formula  symmetry  case  method  atomic volume [Å^3/atom]
Ga2AlPSb2  P3m1  +2.25% biaxial strain in the (0001) plane  PET-MAD-S 1.6 (machine-learned potential)  27.1